The (013) surface plane of SnMgLa (Pnma) was studied in r²SCAN, where its vacuum work function equals 3.26 eV.

Within r²SCAN, the (10-10) surface of LiTa2B6 (P6/mmm) is found to have a vacuum work function of 4.17 eV.

Within r²SCAN, the (010) surface of Ag3Au8 (C2/m) is found to have a vacuum work function of 4.77 eV.

Within r²SCAN, the (105) surface plane of Al2IrFe2 (I4/mmm) is found to have a vacuum work function of 4.71 eV.

Within r²SCAN, the (001) surface of Sc2Os (Pnma) is found to have a vacuum work function of 3.52 eV.

The (01-11) surface plane of Zr4Ca3O4 (P-3m1) was studied in r²SCAN, where its vacuum work function equals 2.95 eV.

Within r²SCAN, the (310) surface of Ni5Pd7 (C2/m) is found to have a vacuum work function of 4.84 eV.

Within PBEsol, the (210) surface plane of InPdMg (F-43m) is found to have a vacuum work function of 4.12 eV.

Within r²SCAN, the (001) surface plane of TiTh4N5 (Immm) is found to have a vacuum work function of 2.62 eV.

The (201) surface plane of WGe (P213) was studied in r²SCAN, where its vacuum work function equals 4.54 eV.

Within r²SCAN, the (110) surface plane of Au6Pd4Nb5 (P42/n) is found to have a vacuum work function of 4.53 eV.

Within r²SCAN, the (010) surface of TaSn2 (Fddd) is found to have a vacuum work function of 4.15 eV.

Within r²SCAN, the (100) surface of Ni3GaGe2Si3 (Imm2) (no spin) is found to have a vacuum work function of 4.82 eV.

The (113) surface of Hf2Ru4SnSi (P4/mmm) was studied in r²SCAN, where its vacuum work function equals 4.07 eV.

The (110) surface plane of TcHfSi2 (Pbam) was studied in r²SCAN, where its vacuum work function equals 4.16 eV.

The (0001) surface plane of PtBa2 (P-3m1) was studied in r2SCAN+rVV10, where its vacuum work function equals 2.62 eV.

Within r²SCAN, the (0001) surface plane of Pb2Rh2Mg (P-3m1) is found to have a vacuum work function of 4.39 eV.

Within r²SCAN, the (10-11) surface plane of CuSb (P63/mmc) is found to have a vacuum work function of 4.44 eV.

The (001) surface plane of SnHfZnBa2O3 (P4/nmm) was studied in r²SCAN, where its vacuum work function equals 2.21 eV.

The (123) surface of Ti5Ga2 (Imma) was studied in PBEsol, where its vacuum work function equals 4.08 eV.

The (151) surface of LaPbGe (Cmcm) was studied in r²SCAN, where its vacuum work function equals 3.16 eV.

The (10-17) surface plane of Pt6La2Si (R-3m) was studied in LDA, where its vacuum work function equals 4.81 eV.

The (01-12) surface plane of AlNiO2 (R-3m) (ISPIN = 1) was studied in LDA, where its vacuum work function equals 4.82 eV.

Within r²SCAN, the (0001) surface of AgTi3Se6 (P-31m) is found to have a vacuum work function of 4.18 eV.

Within r²SCAN, the (110) surface of Cu2TiAl (Fm-3m) is found to have a vacuum work function of 4.63 eV.

The (102) surface plane of SnZnRu2 (P4/mmm) was studied in r2SCAN+rVV10, where its vacuum work function equals 4.69 eV.

Within r2SCAN+rVV10, the (10-12) surface of Th2CAs (P63/mmc) is found to have a vacuum work function of 2.78 eV.

The (0001) surface plane of Ti2N3H2 (R-3m) was studied in r2SCAN+D4, where its vacuum work function equals 2.49 eV.

The (01-15) surface plane of Os4Ta3Li (R-3m) was studied in r²SCAN, where its vacuum work function equals 4.41 eV.

The (411) surface of Zr4MoGe3 (I4/mcm) was studied in LDA, where its vacuum work function equals 4.01 eV.

Within r²SCAN, the (30-32) surface plane of ζ′-GaAg2 is found to have a vacuum work function of 4.33 eV.

Within PBEsol, the (201) surface of Ti2NbN4 (Cmmm) is found to have a vacuum work function of 4.07 eV.